Simulation summary

| Compound | Space group | System | Theory | Remark | Result |
|---|---|---|---|---|---|
| amorphous InGaZnO4 generated with a cooling rate of 270 K/ps | - | Ga atom (neighbours O at 1.80, 1.84 and 1.85 Å; nearest metal Zn at 2.88 Å; 1.98 Å from the defect) with the most spin in its sphere at an O vacancy (charge +1; the missing O was bonded to 2 Ga and 1 Zn; nearest metals Ga at 1.8 Å, Ga at 2.0 Å, Zn at 2.5 Å, Zn at 3.1 Å and In at 3.3 Å) | r2SCAN | not checked against measurements; a learned potential made the glass; this method's Ga and In couplings were 30 to 70% too small in two measured radicals; the isotropic part lacks core polarization; this form is never the stable one in HSE06 | isotropic ⁶⁹Ga hyperfine coupling 910 MHz; principal ⁶⁹Ga hyperfine value (smallest in size) 865 MHz; principal ⁶⁹Ga hyperfine value (middle in size) 866 MHz; principal ⁶⁹Ga hyperfine value (largest in size) 1000 MHz |
| quartz (silicon(IV) oxide) | No. 154 | oxygen self-interstitial (O_i), charge +1, spin 1/2, about C1 symmetry, nucleus: Si with 4 O at 1.60 to 1.64 Å, 3.92 Å from the atom with the most spin | DD-PBE0 on HSE06 geometries | the isotropic part lacks core polarization | isotropic ²⁹Si hyperfine coupling a 0.47 MHz; axial ²⁹Si hyperfine coupling b (A∥ = a + 2b) -0.28 MHz |
| wurtzite AlN doped with Ge (18.8% of cation sites), charge-compensated by cation vacancies (6.25% of cation sites) | - | 0 GPa, Al36Ge9N48 quasirandom supercell, single configuration, one polar domain | HSE06 | the same calculation in r2SCAN+rVV10 missed its lab check | piezoelectric constant d33 5.8 pm/V; piezoelectric constant d31 -2.4 pm/V; piezoelectric constant d15 -2.9 pm/V; piezoelectric constant d33,f of a clamped film (along c) 4.42 pm/V |
| F at the coincidence interface of Rh(111) with Si-terminated 3C-SiC(111) | - | most stable interstitial site, one solute atom per 0.75 nm², matched at 4:3 surface cells, rotated by 30°, SiC strained by 0.7% and 0.7% | r2SCAN | not checked against measurements; an idealized interface, with no sites tried inside the SiC | segregation energy from a substitutional site in bulk Rh (negative if bound) -0.99 eV |
| elemental rhodium | No. 225 | In substituting for Rh at the (111) coherent twin boundary | r2SCAN | not checked against measurements | segregation energy (on the site nearest the fault plane, negative if bound) -0.056 eV; segregation energy (on the lowest site near the fault, negative if bound) -0.057 eV |
| bare W(110) | - | reaction SiH2(NEt2)2 → SiH(NEt2)2* + H* (SiH2(NEt2)2 = bis(diethylamino)silane) at a full inhibitor layer of butanethiol (bound by BuSH → C4H9* + S* + ½ H2; 2.7 per nm²), less one molecule per cell,, 1.48 nm² cell, gas at 10 Pa | transition-state theory on rev-vdW-DF2//r²SCAN+rVV10 | not checked against measurements; an unconfirmed saddle; assumes that the H is carried off; with estimated vibrations | log10 of the net rate per site in s⁻¹, ignoring competing reactions (150 °C) 4.3; log10 of the net rate per site in s⁻¹, ignoring competing reactions (250 °C) 4.2; log10 of the net rate per site in s⁻¹, ignoring competing reactions (350 °C) 4.2 |
| the reaction Ti(NH2)Br2* → Ti(NH)Br2* + H* on N/Ti-terminated TiN(100) | - | - | harmonic transition-state theory on rev-vdW-DF2 | this method missed its lab check on barriers | log10 of the forward rate constant in s⁻¹ (200 °C) 3.8; log10 of the forward rate constant in s⁻¹ (300 °C) 5.3; log10 of the forward rate constant in s⁻¹ (400 °C) 6.4; log10 of the backward rate constant in s⁻¹ (300 °C, per site at unit coverages) 7.5 |
| N at the Σ9 (221)[1-10] symmetric tilt boundary in body-centred cubic Mo | - | solute concentration per unit boundary area: 1.12 nm⁻² | PBEsol | the same calculation in r2SCAN missed its lab check | segregation energy from its most stable site in bulk Mo (negative if bound) (most stable site) -2.35 eV |